| crystal | symmetry | case | method | remark | result |
|---|---|---|---|---|---|
| YAgSe2 | P212121 | (010) surface, ending in Se over Se and YAg, from the bulk band edges | HSE06 | - | conduction band minimum below the vacuum level 4.25 eV |
| triclinic Ge$_{8}$SSe$_{7}$ | P-1, no. 2 | Gd-on-Ge substitution, 2i position, fractional coordinates 0.33, 0.73, 0.63 | r2SCAN+rVV10 with HSE06 band edges | 4f levels left out | (1+/0) level's depth below the conduction band minimum 0.01 eV |